Computed values

1. FeScGaAlN4 in Cm: DFT (r2SCAN) ΔEf -1.12 eV per atom
2. TcSi3 in Cmce, no. 64: DFT (r2SCAN) ΔEf -0.04 eV per atom